We ran r2SCAN meta-GGA on tetragonal AgGaS2 and found that its density is 4.66 g/cm^3, its signed distance to the hull of all other phases (positive above) is -71 meV atom⁻¹ and its cohesive energy per atom is 3.52 eV per atom. Measurements on it find a density of 4.58 g/cm³.
When tantalum tungsten telluride (TaWTe4) [Pmn21] is calculated with HSE06 hybrid DFT, the calculated band gap is 0.00 eV.
When the (11-20) surface plane of manganese cobalt germanide (MnCo3Ge2) [P-3m1] (slab: large) is calculated with BEEF-vdW, on RPBE's structures, the energy of adsorption Ead of oxygen at the BEEF-vdW level is -0.49 eV.
We ran r2SCAN meta-GGA on the (102) surface plane of silver zinc indium telluride (AgZn2InTe4) [I-4] and found that its surface energy per unit area is 0.30 J m-2.